{"formula": "wurtzite-structure GaN with 4.17% of its cation sites occupied by Er", "case": "fully relaxed, single Ga₄₆Er₂N₄₈ SQS", "xc": "hybrid DFT (HSE06)", "remark": "not checked against measurements", "squared thickness-mode coupling factor k_t² [%]": 2.2}
{"formula": "wurtzite Al₀.₇₅Sc₀.₂₅N with 4.17% Ca and 4.17% Hf on the cation sublattice", "case": "fully relaxed, single Al₃₂Sc₁₂Hf₂Ca₂N₄₈ SQS", "xc": "DFT (LDA)", "remark": "the same calculation in r2SCAN+rVV10 missed its lab check", "squared thickness-mode coupling factor k_t² [%]": 20.9}
{"formula": "wurtzite-structure Al₀.₈₃Sc₀.₁₇N with 16.7% of its cation sites occupied by La", "case": "fully relaxed, single Al₃₂Sc₈La₈N₄₈ SQS", "xc": "DFT (LDA)", "remark": "the same calculation in r2SCAN+rVV10 missed its lab check", "squared thickness-mode coupling factor k_t² [%]": 15.3}
{"formula": "hexagonal wurtzite Zn₀.₆₇Mg₀.₃₃O with 2.08% anion-site Se doping", "case": "fully relaxed, single Zn₃₂Mg₁₆O₄₇Se SQS", "xc": "hybrid DFT (HSE06)", "remark": "not checked against measurements", "squared thickness-mode coupling factor k_t² [%]": 11.2}
{"formula": "w-ZnO with 8.33% Al and 4.17% compensating vacancies on the cation sublattice", "case": "fully relaxed, single Zn₄₂Al₄O₄₈ SQS", "xc": "DFT (LDA)", "remark": "not checked against measurements", "squared thickness-mode coupling factor k_t² [%]": 8.4}
{"formula": "wurtzite-structure GaN with 8.33% of its cation sites occupied by Sc", "case": "(0001) growth plane, +1% biaxial strain, disorder represented by a single quasi-random Ga₄₄Sc₄N₄₈ supercell", "xc": "r²SCAN+rVV10", "remark": "not checked against measurements", "squared thickness-mode coupling factor k_t² [%]": 3.9}
{"formula": "wurtzite AlN with 8.33% Be and 8.33% Ge on the cation sublattice", "case": "fully relaxed, single Al₄₀Be₄Ge₄N₄₈ SQS", "xc": "DFT (LDA)", "remark": "the same calculation in r2SCAN+rVV10 missed its lab check", "squared thickness-mode coupling factor k_t² [%]": 7.0}
{"formula": "wurtzite-structure GaN with 4.17% of its cation sites occupied by Lu", "case": "fully relaxed, single Ga₄₆Lu₂N₄₈ SQS", "xc": "DFT (r2SCAN)", "remark": "not checked against measurements", "squared thickness-mode coupling factor k_t² [%]": 1.8}
{"formula": "w-Al₀.₇₅Sc₀.₂₅N with 6.25% Zr and 2.08% compensating vacancies on the cation sublattice", "case": "(0001) growth plane, +3% biaxial strain, disorder represented by a single quasi-random Al₃₂Sc₁₂Zr₃N₄₈ supercell", "xc": "DFT (LDA)", "remark": "the same calculation in r2SCAN+rVV10 missed its lab check; linear only in small fields; functionals disagree widely", "squared thickness-mode coupling factor k_t² [%]": 41.1}
{"formula": "wurtzite-structure AlN with 16.7% of its cation sites occupied by Y", "case": "(0001) growth plane, 0% biaxial strain, disorder represented by a single quasi-random Al₄₀Y₈N₄₈ supercell", "xc": "DFT (LDA)", "remark": "the same calculation in r2SCAN+rVV10 missed its lab check", "squared thickness-mode coupling factor k_t² [%]": 11.9}
{"formula": "hexagonal wurtzite Al₀.₇₅Sc₀.₂₅N with 2.08% anion-site As doping", "case": "fully relaxed, single Al₃₆Sc₁₂N₄₇As SQS", "xc": "DFT-PBEsol", "remark": "the same calculation in r2SCAN+rVV10 missed its lab check", "squared thickness-mode coupling factor k_t² [%]": 16.0}
{"formula": "wurtzite-structure GaN with 4.17% of its cation sites occupied by Dy", "case": "fully relaxed, single Ga₄₆Dy₂N₄₈ SQS", "xc": "DFT-PBEsol", "remark": "not checked against measurements", "squared thickness-mode coupling factor k_t² [%]": 2.0}
{"formula": "wurtzite-structure Al₀.₇₅Sc₀.₂₅N with 4.17% of its cation sites occupied by La", "case": "fully relaxed, single Al₃₄Sc₁₂La₂N₄₈ SQS", "xc": "DFT (LDA)", "remark": "the same calculation in r2SCAN+rVV10 missed its lab check", "squared thickness-mode coupling factor k_t² [%]": 15.7}
{"formula": "wurtzite GaN with Zn on 8.33% of the cation sites and Si on 8.33% of the cation sites", "case": "stress-free, one quasi-random Ga40Zn4Si4N48 cell", "xc": "DFT-PBEsol", "remark": "not checked against measurements", "squared thickness-mode coupling factor k_t² [%]": 1.3}
{"formula": "wurtzite AlN with 16.7% Ca and 16.7% Ti on the cation sublattice", "case": "(0001) growth plane, 0% biaxial strain, disorder represented by a single quasi-random Al₃₂Ca₈Ti₈N₄₈ supercell", "xc": "DFT (LDA)", "remark": "the same calculation in r2SCAN+rVV10 missed its lab check", "squared thickness-mode coupling factor k_t² [%]": 10.2}
{"formula": "Si,C-codoped wurtzite Al₀.₇₅Sc₀.₂₅N with 2.08% of the cation sites occupied by Si and 2.08% of the anion sites by C", "case": "fully relaxed, single Al₃₅Sc₁₂SiCN₄₇ SQS", "xc": "DFT-PBEsol", "remark": "the same calculation in r2SCAN+rVV10 missed its lab check", "squared thickness-mode coupling factor k_t² [%]": 18.9}
{"formula": "wurtzite-structure GaN with 16.7% of its cation sites occupied by B", "case": "fully relaxed, single Ga₄₀B₈N₄₈ SQS", "xc": "r²SCAN+rVV10", "remark": "not checked against measurements; functionals disagree widely", "squared thickness-mode coupling factor k_t² [%]": 0.0}
{"formula": "wurtzite AlN with Zn on 25% of the cation sites and Ti on 25% of the cation sites", "case": "stress-free, one quasi-random Al24Zn12Ti12N48 cell", "xc": "DFT (r2SCAN)", "remark": "the same calculation in r2SCAN+rVV10 missed its lab check", "squared thickness-mode coupling factor k_t² [%]": 6.6}
{"formula": "wurtzite GaN with 8.33% Ca and 8.33% Zr on the cation sublattice", "case": "fully relaxed, single Ga₄₀Ca₄Zr₄N₄₈ SQS", "xc": "DFT-PBEsol", "remark": "not checked against measurements", "squared thickness-mode coupling factor k_t² [%]": 3.7}
{"formula": "wurtzite-structure GaN with 41.7% of its cation sites occupied by In", "case": "fully relaxed, single Ga₂₈In₂₀N₄₈ SQS", "xc": "hybrid DFT (HSE06)", "remark": "not checked against measurements", "squared thickness-mode coupling factor k_t² [%]": 2.7}
{"formula": "wurtzite GaN with 33.3% Mg and 16.7% Ta on the cation sublattice", "case": "fully relaxed, single Ga₂₄Mg₁₆Ta₈N₄₈ SQS", "xc": "r²SCAN+rVV10", "remark": "not checked against measurements", "squared thickness-mode coupling factor k_t² [%]": 12.6}
{"formula": "wurtzite Al₀.₇₅Sc₀.₂₅N:Zn (12.5% of cation sites) with compensating N vacancies (4.17% of N sites)", "case": "fully relaxed, single Al₃₀Sc₁₂Zn₆N₄₆ SQS", "xc": "DFT-PBEsol", "remark": "the same calculation in r2SCAN+rVV10 missed its lab check", "squared thickness-mode coupling factor k_t² [%]": 22.0}
{"formula": "wurtzite Al₀.₇₅Sc₀.₂₅N with 4.17% Zn and 4.17% Hf on the cation sublattice", "case": "fully relaxed, single Al₃₂Sc₁₂Hf₂Zn₂N₄₈ SQS", "xc": "r²SCAN+rVV10", "remark": "this method missed its lab check", "squared thickness-mode coupling factor k_t² [%]": 17.4}
{"formula": "wurtzite-structure AlN with 16.7% of its cation sites occupied by La", "case": "(0001) growth plane, +2% biaxial strain, disorder represented by a single quasi-random Al₄₀La₈N₄₈ supercell", "xc": "DFT (r2SCAN)", "remark": "the same calculation in r2SCAN+rVV10 missed its lab check", "squared thickness-mode coupling factor k_t² [%]": 5.9}
{"formula": "wurtzite AlN with 12.5% Ca and 12.5% Ti on the cation sublattice", "case": "fully relaxed, single Al₃₆Ca₆Ti₆N₄₈ SQS", "xc": "DFT-PBEsol", "remark": "the same calculation in r2SCAN+rVV10 missed its lab check", "squared thickness-mode coupling factor k_t² [%]": 10.6}
{"formula": "wurtzite GaN with 8.33% Mg and 8.33% Zr on the cation sublattice", "case": "fully relaxed, single Ga₄₀Mg₄Zr₄N₄₈ SQS", "xc": "DFT-PBEsol", "remark": "not checked against measurements", "squared thickness-mode coupling factor k_t² [%]": 4.2}
{"formula": "wurtzite GaN with Zn on 4.17% of the cation sites and Hf on 4.17% of the cation sites", "case": "stress-free, one quasi-random Ga44Zn2Hf2N48 cell", "xc": "r²SCAN+rVV10", "remark": "not checked against measurements", "squared thickness-mode coupling factor k_t² [%]": 2.1}
{"formula": "w-Zn₀.₆₇Mg₀.₃₃O with 12.5% Al and 6.25% compensating vacancies on the cation sublattice", "case": "fully relaxed, single Zn₂₃Mg₁₆Al₆O₄₈ SQS", "xc": "hybrid DFT (HSE06)", "remark": "not checked against measurements", "squared thickness-mode coupling factor k_t² [%]": 15.1}
{"formula": "C/O co-substituted wurtzite-type Al₀.₆₇Sc₀.₃₃N with anion fractions x_C = 4.17% and x_O = 4.17%", "case": "fully relaxed, single Al₃₂Sc₁₆C₂N₄₄O₂ SQS", "xc": "DFT (LDA)", "remark": "the same calculation in r2SCAN+rVV10 missed its lab check", "squared thickness-mode coupling factor k_t² [%]": 25.5}
{"formula": "wurtzite GaN with 12.5% Li and 25% Si on the cation sublattice", "case": "fully relaxed, single Ga₃₀Si₁₂Li₆N₄₈ SQS", "xc": "DFT (LDA)", "remark": "not checked against measurements", "squared thickness-mode coupling factor k_t² [%]": 2.0}
{"formula": "wurtzite-structure GaN with 16.7% of its cation sites occupied by Gd", "case": "(0001) growth plane, +1% biaxial strain, disorder represented by a single quasi-random Ga₄₀Gd₈N₄₈ supercell", "xc": "DFT (r2SCAN)", "remark": "not checked against measurements", "squared thickness-mode coupling factor k_t² [%]": 5.3}
{"formula": "wurtzite-structure GaN with 25% of its cation sites occupied by Sc", "case": "fully relaxed, single Ga₃₆Sc₁₂N₄₈ SQS", "xc": "DFT (r2SCAN)", "remark": "not checked against measurements", "squared thickness-mode coupling factor k_t² [%]": 6.4}